DFT results

We ran strained cells' stresses (r2SCAN+rVV10) on CaPbSnTe3 in Imm2 (temperature: 600, bands: hse06, carriers: holes, doping: 19) and found that its longitudinal modulus M passed to AMSET is 79 GPa.
When ScGe2SbTe6 in R3, No. 146 (temperature: 600, bands: hse06, carriers: electrons, doping: 19) is calculated with strained cells' stresses (r2SCAN+rVV10), the longitudinal modulus M passed to AMSET is 47 GPa.
When PbSn3Se4 in P21/m, No. 11 is calculated with strained cells' stresses (r2SCAN+rVV10), the longitudinal modulus M passed to AMSET is 55 GPa.
When MgTe2 in Pnnm, No. 58 (temperature: 900, bands: hse06, carriers: electrons, doping: 19) is calculated with strained cells' stresses (r2SCAN), the longitudinal modulus M passed to AMSET is 67 GPa.